First-principles data

At the r2SCAN+rVV10 level, the (131) surface of MgHf3S6 (C2/m) shows a surface energy σ of 0.71 J/m².
At the r2SCAN level, the (0001) surface plane of BiPbTe$_4$ (#166) shows a surface energy σ of 0.05 J/m².
According to r2SCAN, the (11-20) surface of BeGaAsTe (P3m1) has a surface energy σ of 0.53 J/m².
At the r2SCAN+rVV10 level, the (110) surface of Au3Ge5P6 (I-43m) (remark: perhaps lowered by a distortion) shows a surface energy σ of 1.30 J/m².
At the r2SCAN+rVV10 level, the (10-12) surface of ThCu2P2 (P-3m1) shows a surface energy σ of 1.02 J/m².
At the r2SCAN level, the (001) surface plane of Ir$_4$Si$_5$ (#11) shows a surface energy σ of 1.98 J/m².
According to r2SCAN+rVV10, the (001) surface plane of Po$_5$Te$_4$I (#12) has a surface energy σ of 0.29 J/m².
According to r2SCAN, the (11$\bar{1}$) surface plane of In$_2$Cu$_2$Se$_3$S (#5) has a surface energy σ of 0.43 J/m².
At the r2SCAN+rVV10 level, the (131) surface plane of Co$_2$CaSiO$_6$ (#12) (no spin) shows a surface energy σ of 1.48 J/m².
According to r2SCAN, the (111) surface plane of Ga$_2$La$_2$PbBaO$_8$ (#4) has a surface energy σ of 0.98 J/m².
At the r2SCAN level, the (021) surface plane of Al$_2$TeO$_6$ (#60) shows a surface energy σ of 1.57 J/m².
At the r2SCAN level, the (110) surface plane of ZnSb$_2$ (#61) (remark: perhaps lowered by a distortion) shows a surface energy σ of 0.41 J/m².
According to r2SCAN, the (121) surface plane of CaTe$_2$ (#58) (remark: perhaps lowered by a distortion) has a surface energy σ of 0.40 J/m².
At the r2SCAN level, the (001) surface plane of B$_3$O$_2$F$_5$ (#14) (another cut) shows a surface energy σ of 0.05 J/m².
At the r2SCAN+rVV10 level, the (10$\bar{1}$2) surface plane of WTe$_3$O$_9$ (#173) shows a surface energy σ of 0.67 J/m².
At the r2SCAN level, the (111) surface plane of yttrium oxyfluoride (#61) (remark: perhaps lowered by a distortion) shows a surface energy σ of 1.04 J/m².
According to r2SCAN+rVV10, a (10-10)-oriented ordered Ga$_{0.5}$Al$_{0.5}$SiAs surface (P6$_3$mc) has a surface energy σ of 1.16 J/m².
According to PBEsol, the (100) surface plane of germanium dioxide (#141) has a surface energy σ of 0.99 J/m².
According to r2SCAN, the (100) surface of La3In2Ga3O12 (Ia-3d) has a surface energy σ of 1.39 J/m².
According to r2SCAN, the (310) surface plane of W$_7$V (#229) has a surface energy σ of 4.01 J/m².
According to r2SCAN, the (001) surface of Li2Ti3Pd2AuIn2Al (I-4m2) has a surface energy σ of 1.68 J/m².
According to r2SCAN+rVV10, the (102) surface plane of SnMgP$_2$ (#122) has a surface energy σ of 0.93 J/m².
According to r2SCAN, the (0001) surface plane of InScSe$_2$ (#166) (remark: may be polar) has a surface energy σ of 0.49 J/m².
According to r2SCAN+rVV10, the (001) surface plane of AlNaKCsH$_2$F$_4$ (#119) has a surface energy σ of 0.49 J/m².
According to r2SCAN+rVV10, the (010) surface plane of AlGaS$_3$ (#8) has a surface energy σ of 0.65 J/m².
At the r2SCAN level, the (120) surface plane of AgO$_2$ (#136) shows a surface energy σ of 0.50 J/m².
At the r2SCAN level, the (110) surface plane of Be$_2$NiFe (#123) shows a surface energy σ of 2.68 J/m².
According to r2SCAN, the (01$\bar{1}$) surface plane of BP$_3$O$_6$N$_2$ (#1) (remark: may be polar) has a surface energy σ of 1.15 J/m².
According to r2SCAN, the (10$\bar{1}$0) surface plane of Be$_2$Co (#189) (no spin) has a surface energy σ of 2.70 J/m².
According to r2SCAN, the (111) surface plane of Zn$_9$Rb$_4$Sb$_{14}$ (#195) has a surface energy σ of 0.33 J/m².
At the r2SCAN+rVV10 level, the (100) surface plane of W$_4$Sc$_3$CoY$_4$O$_{24}$ (#9) (no spin) (remark: may be polar) shows a surface energy σ of 1.69 J/m².
According to r2SCAN, the (111) surface plane of Pb$_2$NaIO$_6$ (#205) (remark: perhaps lowered by a distortion) has a surface energy σ of 0.55 J/m².